Computed values

Formula & Case & Functional & Remark & Result \\
\hline
hydroxylated m-HfO2(-111) with terminal and bridging OH coverages of 2.3 and 2.3 nm⁻² & surface O atom (bonded to 3 Hf, and to Al of the adsorbate; 1.1 Å below the adsorbate-free surface's top heavy atom) beside intact adsorbed AlMeCl2, 0.76 nm⁻² coverage & PBEsol ΔSCF on r²SCAN+rVV10 geometries & its lab check passed, but had no case like this; a bond of the surface opens & BE(O 1s) relative to E_vac of the surface prior to adsorption (single-line experimental calibration) 535.52 eV; ΔE_B(O 1s) relative to the substrate line 0.18 eV \\
bare InP(110) & O atom (bonded to Ru, and to P of the surface; one of 2 alike) of intact adsorbed RuO4, coverage 0.68 per nm² & PBEsol ΔSCF on r²SCAN+rVV10 geometries & its lab check passed, but had no case like this; partly dissociated, with a bond stretched by over 18%; at best metastable, as a reacted form is lower & BE(O 1s) relative to E_vac of the surface prior to adsorption (single-line experimental calibration) 535.17 eV \\